{"formula": "the reaction cyclo[C(CH2CH3)(SiI3)CHCHCHCH]* → cyclo[C(CH2CH3)(SiI2)CHCHCHCH]* + I* on Co/Si-terminated CoSi2(110)", "xc": "harmonic transition-state theory on r2SCAN+rVV10//rev-vdW-DF2", "remark": "the same calculation in rev-vdW-DF2 missed its lab check on barriers; further bonds break past the saddle", "log₁₀ of the forward rate constant kf (s⁻¹) at 200 °C": 10.4, "log₁₀ of the forward rate constant kf (s⁻¹) at 300 °C": 10.9, "log₁₀ of the forward rate constant kf (s⁻¹) at 400 °C": 11.3, "300 °C reverse rate constant per site at unit coverages, log10(k/s⁻¹)": -8.9, "reactive sticking coefficient at 300 °C (log10)": 0.0}
{"formula": "pristine Co(0001)", "case": "Cl atom (in Cl3Ti; bonded to Ti, and to Co of the surface; one of 3 alike) of the adsorbed product of the step TiCl4 → TiCl3* + Cl*, areal coverage of 1.19 per square nanometer", "xc": "RPBE ΔSCF on r2SCAN+rVV10 geometries", "remark": "its lab check passed, but had no case like this; the product may have lower forms", "Cl 2p3/2 binding energy (referenced to the Fermi level, calibrated to one measured line) [eV]": 198.73}
{"formula": "gaseous PhSH", "case": "name: benzenethiol", "xc": "G0W0@ωB97X-D3(BJ)//ωB97X-D3(BJ)", "ionization energy of occupied level 13, counted from the highest, degenerate levels grouped [eV]": 20.0}
{"formula": "amorphous In-Ga-Zn oxide (In:Ga:Zn = 2:3:1)", "case": "In atom (with a share of the trapped electrons; neighbours O at 2.18, 2.25, 2.25, 2.37 and 2.42 Å; nearest metal Ga at 2.65 Å; 5.7 Å from the defect) at interstitial H (charge -1; as a hydroxyl; nearest metals Ga at 2.3 Å, Ga at 2.4 Å, In at 2.7 Å, In at 2.8 Å and In at 3.0 Å)", "xc": "HSE06 on r2SCAN geometries", "remark": "such values missed their lab check, which had only other elements; a learned potential made the glass; metals trap two of the electrons, and in HSE06 such forms are almost never as stable as charge +1; includes a lasting rearrangement of the glass", "¹¹⁵In NQCC (C_Q) [MHz]": -240, "EFG asymmetry parameter η": 0.44}
{"formula": "ordered AlSb0.75As0.25", "sg": "No. 215", "case": "Ag incorporated on the Al sublattice (AgAl), alloy with ordered site occupancies", "xc": "r2SCAN+rVV10 with HSE06 band edges + a polaron self-interaction correction", "remark": "spin-orbit coupling matters here, and is left out; less sure for a partly filled d or f shell; may be too deep; a charge may not be stable", "charge-state transition level (1-/2-) referenced to the VBM [eV]": 0.99, "charge-state transition level (1-/2-) under the CBM [eV]": 0.43}
{"formula": "bare bixbyite Y2O3(111)", "case": "C atom (in C3H9Si; bonded to 3 H and Si; one of 2 alike) of reacted SiMe3Cl (split into C3H9Si (on O and Y) and Cl (on Y)), coverage 0.52 per nm²", "xc": "r2SCAN+rVV10", "remark": "other products may be lower", "internuclear distance of the carbon-hydrogen bond [angstrom]": 1.09, "internuclear distance of the carbon-silicon bond [angstrom]": 1.86, "height z (z = 0 at the top heavy atom of the adsorbate-free surface) [angstrom]": 2.7}
{"formula": "SiF3-N(SiH3)2 cluster model of silicon nitride at the third transition state of Si–N cleavage by HF2⁻(aq)", "case": "2 further explicit waters, etchant at 1 mol/L, associative path; at this point: 2 H transfers", "xc": "B3LYP-D4/C-PCM", "Si–N distance to the leaving group [angstrom]": 1.851, "magnitude of the imaginary wavenumber [cm-1]": 103}
{"formula": "4H-SiC", "sg": "P63mc", "case": "interstitial H next to interstitial O, net spin 1 μB at charge 0 and 0 μB at charge -1, in a metastable form at charge 0", "xc": "HSE06", "remark": "one charge is never the lowest (negative U); such energies were too low in their lab check", "vertical transition energy for radiative electron capture, initial charge state 0 [eV]": 1.72, "vertical absorption energy for exciting an electron from the defect at charge -1 to the conduction band [eV]": 2.92, "vertical photoluminescence energy for hole capture at charge -1 [eV]": 0.22, "vertical optical ionization energy, hole to the valence band, initial charge state 0 [eV]": 1.42}
{"formula": "protolytic elimination of HF from PtF6 + HBr to form PtBrF5 in the gas phase", "xc": "PBE0-D3(BJ)//ωB97X-D3(BJ)", "remark": "the same calculation in ωB97M-V missed its lab check on transition metals' reaction enthalpies; strong spin-orbit coupling is left out", "298 K reaction enthalpy [kJ mol⁻¹]": -121.9}
{"formula": "amorphous indium gallium zinc oxide with an atomic ratio of In:Ga:Zn = 1:2:1", "case": "Ga atom (bonded to 4 O; 3.89 Å from the defect) at interstitial H (charge -1; as H on metal; nearest metals Ga at 1.6 Å, In at 2.1 Å, Zn at 2.9 Å, Zn at 3.4 Å and Zn at 3.4 Å)", "xc": "HSE06 on r2SCAN geometries", "remark": "such values missed their lab check; a learned potential made the glass; usually not the lowest form at this charge; includes a lasting rearrangement of the glass", "gallium-71 quadrupolar coupling C_Q [MHz]": -11.1}
{"formula": "180° wall with an (010) wall plane in the polar o-phase (Pca2_1) of HfO2", "case": "tetragonal displacement pattern conserved, polar layers translated by 1/2 unit cell, (εa, εb) = (+1.5%, 0%) perpendicular to P", "xc": "r2SCAN", "remark": "not checked against measurements", "domain-wall energy [mJ/m²]": 332.4, "wall-migration barrier for the entire wall advancing one step, each O staying in its own cation tetrahedron [mJ/m²]": 23.0, "polarization change across the domain wall, O staying in its cation tetrahedron [μC/cm2]": 97.2}
{"formula": "β-Ga2O3", "sg": "C2/m", "case": "Hf on Ga's site next to a vacancy of O, on the Ga site with 6 O neighbours at a mean 2.00 Å and the O site with 4 Ga neighbours at a mean 2.01 Å, net spin 1 μB at charge +2 and 0 μB at charge +1, in a metastable form at charge +2 and +1", "xc": "HISS", "remark": "one charge is never the lowest (negative U); the pair isn't bound at some charges", "mass-weighted structural difference ΔQ = (Σ mi ΔR_i²)^½ between charge states +2 and +1 [amu^½ Å]": 3.81, "largest atom displacement on changing charge state, +2/+1 [angstrom]": 0.33}
{"formula": "the aqueous conversion of [Fe(C3H2O4)2(H2O)2]²⁻ (octahedral, quintet, ligand bound by 4 carboxyl O) to [Fe(C3H2O4)2(H2O)]²⁻ (square pyramidal, quintet, ligand bound by 4 carboxyl O)", "case": "balanced by liquid water; ligand, in any protonation state: malonate", "xc": "ωB97M-V/SMD//B3LYP-D4 with no outer waters", "remark": "not checked against measurements", "standard Gibbs free energy change at 25 °C [kJ mol⁻¹]": 9.8}
{"formula": "amorphous SiOₓ with x = 1.5 (modelled as Si44O66)", "case": "reaction Si-O + HCl → Si-Cl + H-O of one molecule with one Si-O bond, lowest found in a search over such bonds", "xc": "r2SCAN on r2SCAN+rVV10 geometries", "remark": "barely checked against measurements; the glass is a bond-switching model; probably about 0.2 eV too low, to judge by coupled cluster on molecules", "transition state energy ETS (referenced to the free gas and pristine glass) [eV]": 0.51}
{"formula": "gallium nitride", "case": "complex of Fe incorporated on the Ga sublattice and Sc incorporated on the Ga sublattice (FeGa–ScGa), charge +1, spin 2, about C1 symmetry, nucleus: Sc with 4 N at 2.04 to 2.13 Å, part of the defect, 3.2 Å from the atom with the most spin", "xc": "HSE06", "remark": "not checked against measurements", "eQV_zz/h at the ⁴⁵Sc nucleus [MHz]": -7.86, "EFG asymmetry parameter η": 0.60}
{"formula": "nitrogen vacancy near the Al2O3/Al0.25Ga0.75N(0001) interface", "case": "6.1 Å into the Al0.25Ga0.75N from interface 2, the N face, (000-1), of Al0.25Ga0.75N against Al2O3, total charge +1, reaction: the N vacancy + H2 → 2 H on its cations", "xc": "HSE06", "remark": "one path at one site in one model; the H2 is bound to the site; the start is hardly a minimum; more than one step, with one saddle converged; not checked against measurements", "ΔE‡ (forward) [eV]": 0.02}